Computed values

AcRhH$_6$ (actinium rhodium hydride) (R-3m), Rh-site Ni, on 1 of 4 sublattice sites by GGA-PBEsol (remark: doubtful) -> total spin magnetic moment of the cell 0.436 μ_B, largest single-site spin moment (m$_{max}$) 0.113 μ_B